Computed values

C₆NbZr₅ (space group C2/m, #12), Be at infinite dilution by r²SCAN -> heat of solution of Be on C's site 2.00 eV, heat of solution of Be on C's site at saturation 2.15 eV, change of volume by one atom of Be on C's site 5.4 Å³
Y4C5 (space group Pbam), dilute Be solute by r²SCAN -> heat of solution of Be on C's site 1.05 eV, heat of solution of Be on C's site at saturation 1.23 eV, change of volume by one atom of Be on C's site 7.1 Å³
Hf3ZrC2 (space group R-3m), dilute Be solute by r²SCAN -> heat of solution of Be on C's site 1.08 eV, heat of solution of Be on C's site at saturation 1.39 eV, change of volume by one atom of Be on C's site 6.7 Å³